* FeB-type BHf [Pnma]: DFT-PBEsol shear modulus 171 GPa, Young's modulus 403 GPa
* InNb6Sb [Pm-3]: DFT-r2SCAN shear modulus 46 GPa, Young's modulus 128 GPa
* N3Sc2Ti2 [C2/m]: DFT-r2SCAN shear modulus 138 GPa, Young's modulus 333 GPa
* ordered Cd0.2Zn0.8Se [I-4m2]: r2SCAN+rVV10 shear modulus 25 GPa, Young's modulus 67 GPa
* NaPbPr [P63/mmc]: DFT-r2SCAN shear modulus 23 GPa, Young's modulus 58 GPa
* B4MgTa [P6/mmm]: DFT-r2SCAN shear modulus 188 GPa, Young's modulus 434 GPa
* C3Hf4Sb [P63/mmc]: r2SCAN+rVV10 shear modulus 117 GPa, Young's modulus 293 GPa
* La2O7Pd2 [Fd-3m]: DFT-r2SCAN shear modulus 78 GPa, Young's modulus 203 GPa
* HfGeO4 [I41/amd]: DFT-r2SCAN shear modulus 95 GPa, Young's modulus 251 GPa
* Tb3Ni6Ga2 [Im-3m]: DFT-r2SCAN shear modulus 55 GPa, Young's modulus 142 GPa
* Al8C7Zr [R-3m]: DFT-r2SCAN shear modulus 131 GPa, Young's modulus 315 GPa
* Ca2Cu15Li2 [R-3m]: DFT-r2SCAN shear modulus 46 GPa, Young's modulus 121 GPa
* HoLiRh2 [Fm-3m]: DFT-r2SCAN shear modulus 39 GPa, Young's modulus 105 GPa
* scheelite-type O4PbW: r2SCAN+rVV10 shear modulus 28 GPa, Young's modulus 75 GPa
* CaF5Fe [P21/c]: DFT-r2SCAN shear modulus 29 GPa, Young's modulus 74 GPa
* CaAs [P-62m]: DFT-r2SCAN shear modulus 32 GPa, Young's modulus 80 GPa